- PbHgSe (P3m1): r2SCAN meta-GGA bulk modulus 21 GPa
- AlGa4As3N2 (C2): DFT (PBEsol) (remark: without LO-TO splitting) top optical phonon 584 cm⁻¹